Computed values

r2SCAN ΔSCF on r2SCAN+rVV10 geometries run on clean TiN(100), C atom (in C2F3O2; bonded to 3 F and C) of reacted CF3COOH (split into C2F3O2 (on Ti) and H (on N)), coverage 0.86 per nm² (remark: not checked against measurements; other products may be lower) finished: initial-state part of the C 1s shift (relative to C bonded to 3 F and C in gaseous CF3COOH, after adding the adsorbate-free surface's work function) = -1.19 eV
r2SCAN ΔSCF on r2SCAN+rVV10 geometries run on adsorbate-free Ru(0001), C atom (in C14H16Ru; bonded to 3 C and Ru; one of 2 alike) of reacted Ru(EtCp)2 (split into C14H16Ru (on Ru) and 2 × H (on Ru)), coverage 0.99 per nm² (remark: not checked against measurements; other products may be lower) finished: initial-state part of the C 1s shift (relative to C bonded to 3 C and Ru in gaseous Ru(EtCp)2, after adding the adsorbate-free surface's work function) = 1.96 eV
r2SCAN ΔSCF on r2SCAN+rVV10 geometries run on bare α-Al2O3 (0001) substrate, C atom (bonded to 3 H and C; C-C 1.49 Å) of intact adsorbed acetone, coverage 0.73 per nm² (remark: not checked against measurements) finished: initial-state part of the C 1s shift (relative to C bonded to 3 H and C in gaseous acetone) = 1.46 eV
r2SCAN ΔSCF on r2SCAN+rVV10 geometries run on bare Al(111), C atom (bonded to 3 H and C) of intact adsorbed EtOH, coverage 0.91 per nm² (remark: not checked against measurements) finished: initial-state part of the C 1s shift (relative to C bonded to 3 H and C in gaseous EtOH, after adding the adsorbate-free surface's work function) = 1.39 eV
r2SCAN ΔSCF on r2SCAN+rVV10 geometries run on adsorbate-free Rh(111), C atom (bonded to 2 H, O and C; one of 4 alike) of intact adsorbed Si(OEt)4, coverage 1.01 per nm² (remark: not checked against measurements) finished: initial-state part of the C 1s shift (relative to C bonded to 2 H, O and C in gaseous Si(OEt)4, after adding the adsorbate-free surface's work function) = 2.09 eV
r2SCAN ΔSCF on r2SCAN+rVV10 geometries run on adsorbate-free Cu(111), C atom (bonded to 3 H and N; one of 2 alike) of intact adsorbed 1,3-dimethylimidazol-2-ylidene, coverage 1.14 per nm² (remark: not checked against measurements) finished: initial-state part of the C 1s shift (relative to C bonded to 3 H and N in gaseous IMe, after adding the adsorbate-free surface's work function) = 1.78 eV
r2SCAN ΔSCF on r2SCAN+rVV10 geometries run on bare Mo(110), C atom (in C4H9S; bonded to 3 H and C) of reacted BuSH (split into C4H9S (on Mo) and H (on Mo)), coverage 0.89 per nm² (remark: not checked against measurements; other products may be lower) finished: initial-state part of the C 1s shift (relative to C bonded to 3 H and C in gaseous BuSH, after adding the adsorbate-free surface's work function) = 0.51 eV
r2SCAN ΔSCF on r2SCAN+rVV10 geometries run on clean NiAl(110), C atom (bonded to 3 H and N; C-N 1.44 Å) of intact adsorbed Al(NMe2)3, coverage 1.08 per nm² (remark: not checked against measurements) finished: initial-state part of the C 1s shift (relative to C bonded to 3 H and N in gaseous Al(NMe2)3, after adding the adsorbate-free surface's work function) = 0.65 eV
r2SCAN ΔSCF on r2SCAN+rVV10 geometries run on bare (100)-oriented germanium surface with asymmetric dimers in a primitive (2×2) pattern, C atom (in CO; bonded to O, and to Ge of the surface) of reacted Mo(CO)6 (split into C5MoO5 (on Ge) and CO (on Ge)), coverage 0.78 per nm² (remark: not checked against measurements; other products may be lower) finished: initial-state part of the C 1s shift (relative to C bonded to O and Mo in gaseous hexacarbonylmolybdenum) = 1.07 eV
r2SCAN ΔSCF on r2SCAN+rVV10 geometries run on Ir(111)-(2×2) with 0.25 ML of O in fcc sites, C atom (bonded to 2 H and 2 C; one of 2 alike) of intact adsorbed BuSH, coverage 0.98 per nm² (remark: not checked against measurements) finished: initial-state part of the C 1s shift (relative to C bonded to 2 H and 2 C in gaseous BuSH, 1.52 and 1.53 Å from its heavy neighbours, after adding the adsorbate-free surface's work function) = 0.91 eV
r2SCAN ΔSCF run on monoclinic zirconium dioxide [P2_1/c], complex of oxygen-site chlorine and oxygen-site carbon (ClO–CO), charge -1, on the O site with 4 Zr at 2.15 to 2.27 Å and the O site with 3 Zr at 2.05 to 2.16 Å, atom: C with 4 Zr at 2.14 to 2.19 Å and 2 O at 2.72 to 2.76 Å, part of the defect (remark: such values missed their lab check) finished: initial-state part of the C 1s shift (relative to interstitial C at charge +4) = -9.89 eV
r2SCAN ΔSCF on r2SCAN+rVV10 geometries run on OH-terminated amorphous InGaZnO4 (6.9 OH nm⁻²), C atom (bonded to H and 2 O) of intact adsorbed HCOOH, coverage 0.86 per nm² (remark: not checked against measurements; one small patch, and a learned potential made the glass; the surface is metastable, as it has a lower form) finished: initial-state part of the C 1s shift (relative to C bonded to H and 2 O in gaseous HCOOH) = 0.44 eV
r2SCAN ΔSCF on r2SCAN+rVV10 geometries run on aminated monoclinic HfO2(001) slab with 3.8 NH2 and 3.8 OH per nm², both in bridge sites, C atom (in C5H7O2; bonded to O and 2 C; one of 2 alike) of reacted acetylacetone (enol) (split into C5H7O2 (on Hf) and H (on N)), coverage 0.95 per nm² (remark: not checked against measurements; the surface is metastable, as it has a lower form; other products may be lower) finished: initial-state part of the C 1s shift (relative to C bonded to O and 2 C in gaseous Hacac, 1.25, 1.43 and 1.50 Å from its heavy neighbours) = 0.69 eV
PBEsol ΔSCF on HSE06 geometries run on nitrided 4H-SiC/SiO2 stack with (0001) and (000-1) interfaces, C atom (bonded to 4 Si at 1.87 to 1.93 Å; 1.9 Å from the defect's centre; 1.3 Å into the 4H-SiC from the interface at the Si face (0001) of 4H-SiC) at a Si dangling bond (backed by three C) (charge 0; spin moment 1 μB; 0.7 Å into the 4H-SiC from the interface at the Si face (0001) of 4H-SiC) in a stack (remark: atoms' shifts narrowly missed their lab check; one small model of the interface) finished: initial-state part of the C 1s shift (relative to the mean line inside the 4H-SiC without the defect) = 0.26 eV, final-state (screening) part of the C 1s shift (relative to the mean line inside the 4H-SiC without the defect) = 0.01 eV